Calculated properties

compound	case	functional	remark	ionization potential (IP) [eV]
AmOCl	sheet	HSE	-	6.7
tin indium bismuth telluride (SnInBiTe4)	nanosheet	AM05	doubtful	5.1
WMo2S6	sheet, +4.5% biaxial strain in its plane	rev-vdW-DF2	-	5.7
SbTeCl	nanosheet	r²SCAN	doubtful	5.7
WSSe	nanosheet	DFT-LDA	doubtful	6.0
chromium(III) oxychloride	nanosheet, in-plane uniaxial ε = +1%, ⊥ shortest lattice translation	r²SCAN	-	6.6
ordered GaTe0.25Se0.25S0.5	nanosheet, uniaxial Δa/a0 = +0.75%, with a the shortest lattice vector	HSE06+D3(BJ)	doubtful	6.1
CdI2	sheet	DFT-LDA	-	6.4
Pb2SeTe	sheet	vdW-DF3-opt2	doubtful	4.7
ordered SnS0.5Se1.5	nanosheet	vdW-DF-cx	doubtful	6.3
Al2SeS	sheet	GGA-PBEsol	-	6.0
ordered Hf0.25Zr0.25Ti0.5Se2	nanosheet, +1% in-plane uniaxial strain perpendicular to the shortest lattice vector, other dimensions fixed	TASK	-	5.7